Calculated properties

A neutral Pd vacancy (13-fold site) in Pd3Ag2Al (space group C2/m) (36-atom cell) was studied in LDA, where its N(E) within ~0.4 eV of EF equals 0.278 states/eV per atom. Ba2CaAu (space group R3m) was studied in BEEF-vdW, where its N(E) within ~0.4 eV of EF equals 1.134 states/eV per atom. A Li-on-Ni substitution in RuRh2NiAl4 (space group Amm2) (site fraction 1/4) was studied in SOGGA, where its N(E) within ~0.4 eV of EF equals 0.335 states/eV per atom. Within optPBE-vdW, a Hg-on-Ga substitution in Ca4Ag2InGa (space group R-3m) (site fraction 1/4) is found to have a N(E) within ~0.4 eV of EF of 0.657 states/eV per atom. Ag5CuSn2 (space group Fmm2) was studied in HSE06, where its N(E) within ~0.4 eV of EF equals 0.239 states/eV per atom. A neutral Zr vacancy defect (next to 2 Sc and 9 Zr) in ScZr7 (space group Immm) (supercell size: 24 atoms) was studied in SOGGA, where its N(E) within ~0.4 eV of EF equals 1.214 states/eV per atom. Within r2SCAN, Sr4MgZn3 (space group Pmm2) is found to have a N(E) within ~0.4 eV of EF of 0.850 states/eV per atom. A Zn-on-Mg substitution (4-fold site) in Mg2ScCu (space group P4mm) (5% Zn doping) was studied in vdW-DF-cx, where its N(E) within ~0.4 eV of EF equals 0.641 states/eV per atom.